Simulation summary

compound; space group; system; functional; remark; result; lab value
tetragonal Tl2CrMnCl6; #123; -; DFT-PBE; -; "electronic density of states near the Fermi level (within about 0.2 eV) 0.092 states/eV per atom; spin polarization near the Fermi level 96.62 %; highest spin moment of any atom 4.339 Bohr magnetons"; -
trigonal Ga6Al2PAs7; #156; -; DFT (r2SCAN); doubtful: it includes the strain energy of another functional's geometry; E_form -0.5 eV per atom; -
tetragonal Pb2BiVO6; #123; at p = 2 GPa; DFT-PBEsol; not the ground state; ΔV/V -1.563 %; -
NiFe; Pm-3m; on the lattice of NiZn; LAK; -; "electronic density of states near the Fermi level (within about 0.2 eV) 1.456 states/eV per atom; Fermi-surface average of vF 2.845 10⁵ m/s; spin polarization near the Fermi level -80.61 %; highest spin moment of any atom 3.262 Bohr magnetons"; unstrained Fe0.5Ni0.5 (alloy, Fm-3m): ordered moment = 2.54 μB (single crystal, for Fe, 300 K, disordered, neutron scattering)
CsCl-type RuSc; -; -; DFT-PBEsol; -; "electronic density of states near the Fermi level (within about 0.2 eV) 0.932 states/eV per atom; Fermi-surface average of vF 5.128 10⁵ m/s"; -
monoclinic CoPt2NiSi4; #6; uniaxially strained by -1% along [001]; DFT-PBEsol; -; "electronic density of states near the Fermi level (within about 0.2 eV) 0.259 states/eV per atom; energy difference ΔE with respect to the unstrained lattice 0.885 meV/atom; uniaxial tensile stress (negative in compression) -2.087 GPa"; -
delta′-NbN; P63/mmc; -1% biaxial strain in the (0001) plane; DFT-PBEsol; -; "electronic density of states near the Fermi level (within about 0.2 eV) 0.190 states/eV per atom; Fermi-surface average of vF 4.677 10⁵ m/s; energy difference ΔE with respect to the unstrained lattice 5.152 meV/atom; mean in-plane stress σ∥ (positive = tensile) -7.727 GPa"; -
trigonal Ga2CS; #156; (0001) biaxial strain, ε = +2%; DFT (r2SCAN); -; "energy difference ΔE with respect to the unstrained lattice 10.70 meV/atom; mean in-plane stress σ∥ (positive = tensile) 5.140 GPa"; -
zinc-blende CdTe; #216; uniaxially strained by +3.6% along [001]; AM05; -; computed Eg (direct) 0.596 eV; unstrained CdTe (zinc blende, F-43m): band gap = 1.47 eV (298 K)
PbSnI4; -; 2D form; SCAN; -; EA 4.0 eV; -
orthorhombic Mo2Ti3N5; #71; -; DFT (r2SCAN); -; electronic density of states near the Fermi level (within about 0.2 eV) 0.386 states/eV per atom; -
trigonal CoCu; #156; (0001) biaxial strain, ε = +1.5%; DFT-PBE; -; "electronic density of states near the Fermi level (within about 0.2 eV) 0.713 states/eV per atom; spin polarization near the Fermi level -54.34 %; highest spin moment of any atom 1.660 Bohr magnetons; energy difference ΔE with respect to the unstrained lattice 5.622 meV/atom; mean in-plane stress σ∥ (positive = tensile) 5.133 GPa"; -
trigonal Ge2Ga2Te5; #164; (0001) biaxial strain, ε = +1.2%; rVV10; -; V/N 29 Å³/atom; -
In3NSb2; Immm; at 4.5 GPa; DFT (LDA); -; electronic density of states near the Fermi level (within about 0.2 eV) 0.305 states/eV per atom; -
monoclinic BaAl2ZrO6; #11; at p = 3 GPa; GLLB-SC; -; computed Eg (direct) 5.363 eV; -
rock-salt NbC; Fm-3m; -; DFT (LDA); without LO-TO splitting; ω_max(Γ) 549 1/cm; zone-centre TO phonon = 17 THz (zone-centre optical mode, TO and LO not distinguished)